Computed values

Compound; Space group; Case; Functional; Result
V2CaB6; Immm; -; HSE06; average volume per atom 9.5 Å³ per atom
Zn5CdS2Se4; P3m1; P at the Se position (site 1 of 4), 1 in 12; PBEsol; energy of substitution 1.86 eV
Y3Si4; Cmcm; -; MS1; electronic density of states near the Fermi level (within about 0.4 eV) 0.338 states/eV per atom
In4Mo2Sc; I4/mmm; -; r2SCAN; "C33 230.1 GPa; C44 48.58 GPa; VRH Poisson's ratio 0.333"